Simulation summary

## orthorhombic SrAlAs (#62)
r2SCAN+rVV10 results
real part of the dielectric function at 633 nm: 16
imaginary part of the relative permittivity at 633 nm: 9.6